Computed values

According to PBEsol on HSE06 geometries, substitutional Ti (Ti_Si) in Si (charge -1, spin 1/2, about D2d symmetry, nucleus: Si with 4 Si at 2.35 to 2.36 Å, 5.95 Å from the atom with the most spin, mean of 4 alike) (remark: sensitive to the k-mesh; the isotropic part lacks core polarization) has an isotropic ²⁹Si hyperfine coupling a of 1.01 MHz and an axial ²⁹Si hyperfine coupling b (A∥ = a + 2b) of 0.15 MHz. At the DD-PBE0 on HSE06 geometries level, O on C's site next to interstitial O in 4H-SiC (space group P63mc) (4H polytype, charge +1, spin 1/2, on the hexagonal site of C, about Cs symmetry, nucleus: Si with 4 C at 1.88 to 1.90 Å, 3.05 Å from the atom with the most spin, mean of 2 alike) (remark: this charge is never the stable one; the isotropic part lacks core polarization) shows an isotropic ²⁹Si hyperfine coupling a of -20.6 MHz and an axial ²⁹Si hyperfine coupling b (A∥ = a + 2b) of -0.79 MHz. At the PBEsol on HSE06 geometries level, Si-site Mn (Mn_Si) in beta-Si3N4 (charge +1, spin 1, about Cs symmetry, nucleus: Si with 4 N at 1.72 to 1.75 Å, 2.95 Å from the atom with the most spin, mean of 2 alike) (remark: the isotropic part lacks core polarization) shows an isotropic ²⁹Si hyperfine coupling a of -7.93 MHz and an axial ²⁹Si hyperfine coupling b (A∥ = a + 2b) of -1.14 MHz. According to r2SCAN on HSE06 geometries, Si-site Ir (Ir_Si) in α-quartz SiO2 (space group P3_221) (charge -3, spin 1, about C1 symmetry, nucleus: Si with 3 O at 1.66 to 1.68 Å and 1 Ir at 2.23 Å, 2.23 Å from the atom with the most spin) (remark: the ground state is unsure; the isotropic part lacks core polarization) has an isotropic ²⁹Si hyperfine coupling a of 23.6 MHz and an axial ²⁹Si hyperfine coupling b (A∥ = a + 2b) of -1.01 MHz. According to DD-PBE0 on HSE06 geometries, the N vacancy (V_N) in sinoite (Si2N2O) (charge +2, spin 1/2, about C1 symmetry, nucleus: Si with 1 O at 1.59 Å and 2 N at 1.68 to 1.69 Å, 3.09 Å from the atom with the most spin) (remark: this charge is never the stable one; the isotropic part lacks core polarization) has an isotropic ²⁹Si hyperfine coupling a of -135 MHz and an axial ²⁹Si hyperfine coupling b (A∥ = a + 2b) of -19.7 MHz. According to r2SCAN on HSE06 geometries, a silicon–germanium divacancy (V_Si–V_Ge) in zinc-blende Si0.5Ge0.5 (an ordered alloy, charge +1, spin 1/2, about Cs symmetry, nucleus: Si with 4 Ge at 2.39 to 2.42 Å, 3.94 Å from the atom with the most spin, mean of 2 alike) (remark: the isotropic part lacks core polarization) has an isotropic ²⁹Si hyperfine coupling a of -23.0 MHz and an axial ²⁹Si hyperfine coupling b (A∥ = a + 2b) of -3.00 MHz.